First-principles data

- 4H-SiC (P63mc), Co on Si's site, on the hexagonal site of Si, net spin 3 μB at charge 0 and 4 μB at charge -1, in a metastable form at charge 0: DD-r²SCAN (remark: the spin is unsure; from an extrapolated curve; such barriers missed their lab check, and real ones can be far lower) classical hole trapping barrier from configuration-coordinate potential energy curves, defect charge -1 before capture 0.57 eV
- monoclinic HfO₂ (P2₁/c), phosphorus atom occupying a hafnium lattice site (PHf), net spin 0 μB at charge +1 and 1 μB at charge 0, in a metastable form at charge 0: HSE (remark: one charge is never the lowest (negative U); from an extrapolated curve; such barriers missed their lab check, and real ones can be far lower) classical activation energy for electron capture at charge +1, from the CC diagram 0.07 eV, Marcus-theory energy barrier to electron capture, initial charge +1 0.09 eV